DFT results

r2SCAN on HSE06 geometries predicts that P on Si's site next to P on Si's site in beta-Si3N4 [P63/m] (charge +1, spin 1/2, about C1 symmetry, nucleus: Si with 4 N at 1.72 to 1.73 Å, 2.89 Å from the atom with the most spin) (remark: this charge is never the stable one) has an atomic spin population (Voronoi partitioning) of 0.032 electrons.
PBEsol on HSE06 geometries predicts that interstitial carbon (C_i) in Si (charge +1, spin 1/2, about C2v symmetry, nucleus: Si with 4 Si at 2.34 to 2.36 Å, 3.29 Å from the atom with the most spin, mean of 4 alike) (remark: another electronic state than HSE06's) has an atomic spin population (Voronoi partitioning) of 0.023 electrons.
DD-PBE0 on HSE06 geometries predicts that an arsenic substitutional on nitrogen (As_N) in gallium nitride GaN (charge +1, spin 1/2, about C1 symmetry, nucleus: Ga with 4 N at 1.96 to 1.97 Å, 3.27 Å from the atom with the most spin) has an atomic spin population (Voronoi partitioning) of -0.001 electrons.
DD-PBE0 on HSE06 geometries gives the arsenic-nitrogen pair (As_Si–N_C) in 4H-SiC (4H polytype, charge +1, spin 1/2, on the hexagonal site of C and the quasi-cubic site of Si, about Cs symmetry, nucleus: Si with 4 C at 1.86 to 1.89 Å, 3.02 Å from the atom with the most spin, mean of 2 alike) an atomic spin population (Voronoi partitioning) of 0.024 electrons.